Calculated properties

Within PET-MAD-S 1.6 (machine-learned potential), orthorhombic B5N2As3 (space group Imm2, orthorhombic) is found to have a bulk modulus of 194 GPa.

Within DFT-PBEsol, ThRu2Ga2 (space group I4/mmm) is found to have a bulk modulus of 152 GPa.

Within DFT-PBEsol, orthorhombic BaTiO3 (space group Cmcm, orthorhombic) (at 4 GPa) is found to have a bulk modulus of 174 GPa. In the lab, BaTiO3 (tetragonal, P4mm) at ambient pressure shows a bulk modulus of 177 GPa (polycrystal, 293 K, isotropic average from single-crystal data).

trigonal B2NP (space group P3m1, trigonal) was studied in DFT-PBE, where its bulk modulus equals 213 GPa.

tetragonal AlGaN2 (space group P4/mmm, tetragonal) was studied in DFT (r2SCAN), where its bulk modulus equals 261 GPa.

Within r²SCAN+rVV10, cubic La3InO (space group Pm-3m, cubic) (on the lattice of Pr3InO) is found to have a bulk modulus of 85 GPa.

Within PET-OMat-S (machine-learned potential), Li (space group Fm-3m) is found to have a bulk modulus of 15 GPa. As measured, Li (phase not stated) has a bulk modulus of 12 GPa (single crystal, 195 K, single-crystal elastic constants).

Within PET-OMat-S (machine-learned potential), rhombohedral Hf2Nb2N3 (space group R3m, rhombohedral) is found to have a bulk modulus of 222 GPa.